Computed values

r2SCAN + SOC gives K₂(H₂O₂)(C₂O₄) (No. 15) a VB spin splitting of 0.00 meV, a linear-in-k valence-band spin-splitting parameter of 0.00 eV Å, a conduction-band spin splitting Δ_c of 0.00 meV and a conduction-band spin-splitting coefficient α of 0.00 eV Å.
r2SCAN + SOC predicts that CaGa₂As₂ (No. 194) has a VB spin splitting of 0.00 meV, a linear-in-k valence-band spin-splitting parameter of 0.00 eV Å, a conduction-band spin splitting Δ_c of 0.00 meV and a conduction-band spin-splitting coefficient α of 0.00 eV Å.
r2SCAN + SOC gives Hg₂SiF₆ (No. 2) a VB spin splitting of 0.00 meV, a linear-in-k valence-band spin-splitting parameter of 0.00 eV Å, a conduction-band spin splitting Δ_c of 0.00 meV and a conduction-band spin-splitting coefficient α of 0.00 eV Å.
r2SCAN + SOC predicts that CsBiCdBr6 (P312) has a VB spin splitting of 93 meV and a conduction-band spin splitting Δ_c of 270 meV.
r2SCAN + SOC predicts that (C₄H₆O₄)(CH₄N₂S)₂ (No. 2) has a VB spin splitting of 0.00 meV, a linear-in-k valence-band spin-splitting parameter of 0.00 eV Å, a conduction-band spin splitting Δ_c of 0.00 meV and a conduction-band spin-splitting coefficient α of 0.00 eV Å.
r2SCAN + SOC gives Cs₂CuCl₇ (No. 139) a VB spin splitting of 0.00 meV, a linear-in-k valence-band spin-splitting parameter of 0.00 eV Å, a conduction-band spin splitting Δ_c of 0.00 meV and a conduction-band spin-splitting coefficient α of 0.00 eV Å.
r2SCAN + SOC predicts that CsAg₂NbBr₈ (No. 2) has a VB spin splitting of 0.00 meV, a linear-in-k valence-band spin-splitting parameter of 0.00 eV Å, a conduction-band spin splitting Δ_c of 0.00 meV and a conduction-band spin-splitting coefficient α of 0.00 eV Å.
r2SCAN + SOC gives LiTlPtO₄ (No. 74) a VB spin splitting of 0.00 meV, a linear-in-k valence-band spin-splitting parameter of 0.00 eV Å, a conduction-band spin splitting Δ_c of 0.00 meV and a conduction-band spin-splitting coefficient α of 0.00 eV Å.
r2SCAN + SOC predicts that MgCd₄Te₅ (No. 119) has a VB spin splitting of 0.00 meV and a conduction-band spin splitting Δ_c of 0.00 meV.
r2SCAN + SOC gives LiTlSrO₃ (No. 11) a VB spin splitting of 0.00 meV, a linear-in-k valence-band spin-splitting parameter of 0.00 eV Å, a conduction-band spin splitting Δ_c of 0.00 meV and a conduction-band spin-splitting coefficient α of 0.00 eV Å.
r2SCAN + SOC gives LiBa₂LaTe₄ (No. 10) a VB spin splitting of 0.00 meV, a linear-in-k valence-band spin-splitting parameter of 0.00 eV Å, a conduction-band spin splitting Δ_c of 0.00 meV and a conduction-band spin-splitting coefficient α of 0.00 eV Å.
r2SCAN + SOC predicts that RbZn2AsH2 (Cmcm) has a VB spin splitting of 0.00 meV, a linear-in-k valence-band spin-splitting parameter of 0.00 eV Å, a conduction-band spin splitting Δ_c of 0.00 meV and a conduction-band spin-splitting coefficient α of 0.00 eV Å.
r2SCAN + SOC gives Cs2ZrCl8 (C2/m) a VB spin splitting of 0.00 meV, a linear-in-k valence-band spin-splitting parameter of 0.00 eV Å, a conduction-band spin splitting Δ_c of 0.00 meV and a conduction-band spin-splitting coefficient α of 0.00 eV Å.
r2SCAN + SOC gives NbO(PO₄) (No. 62) a VB spin splitting of 0.00 meV, a linear-in-k valence-band spin-splitting parameter of 0.00 eV Å, a conduction-band spin splitting Δ_c of 0.00 meV and a conduction-band spin-splitting coefficient α of 0.00 eV Å.
r2SCAN + SOC gives C₁₀H₁₃N₅O₄ (No. 4) a VB spin splitting of 0.00 meV and a conduction-band spin splitting Δ_c of 0.00 meV.
r2SCAN + SOC gives C₁₀H₁₀N₄O₂ (No. 2) a VB spin splitting of 0.00 meV, a linear-in-k valence-band spin-splitting parameter of 0.00 eV Å, a conduction-band spin splitting Δ_c of 0.00 meV and a conduction-band spin-splitting coefficient α of 0.00 eV Å.
r2SCAN + SOC predicts that SrMgCu₂H₆ (No. 15) has a VB spin splitting of 0.00 meV, a linear-in-k valence-band spin-splitting parameter of 0.00 eV Å, a conduction-band spin splitting Δ_c of 0.00 meV and a conduction-band spin-splitting coefficient α of 0.00 eV Å.
r2SCAN + SOC gives GeP (No. 36) a VB spin splitting of 3 meV and a conduction-band spin splitting Δ_c of 4 meV.
r2SCAN + SOC gives AuPF₆ (No. 225) a VB spin splitting of 0.00 meV, a linear-in-k valence-band spin-splitting parameter of 0.00 eV Å, a conduction-band spin splitting Δ_c of 0.00 meV and a conduction-band spin-splitting coefficient α of 0.00 eV Å.
r2SCAN + SOC gives C₂₄H₂₀Br₂O₆ (No. 2) a VB spin splitting of 0.00 meV, a linear-in-k valence-band spin-splitting parameter of 0.00 eV Å, a conduction-band spin splitting Δ_c of 0.00 meV and a conduction-band spin-splitting coefficient α of 0.00 eV Å.
r2SCAN + SOC gives Sr₂PtHfO₆ (No. 14) a VB spin splitting of 0.00 meV, a linear-in-k valence-band spin-splitting parameter of 0.00 eV Å, a conduction-band spin splitting Δ_c of 0.00 meV and a conduction-band spin-splitting coefficient α of 0.00 eV Å.
r2SCAN + SOC gives Na₂PH (No. 63) a VB spin splitting of 0.00 meV, a linear-in-k valence-band spin-splitting parameter of 0.00 eV Å, a conduction-band spin splitting Δ_c of 0.00 meV and a conduction-band spin-splitting coefficient α of 0.00 eV Å.
r2SCAN + SOC gives weissbergite (TlSbS₂) (No. 2) a VB spin splitting of 0.00 meV, a linear-in-k valence-band spin-splitting parameter of 0.00 eV Å, a conduction-band spin splitting Δ_c of 0.00 meV and a conduction-band spin-splitting coefficient α of 0.00 eV Å.
r2SCAN + SOC gives CsBrF₂ (No. 166) a VB spin splitting of 0.00 meV, a linear-in-k valence-band spin-splitting parameter of 0.00 eV Å, a conduction-band spin splitting Δ_c of 0.00 meV and a conduction-band spin-splitting coefficient α of 0.00 eV Å.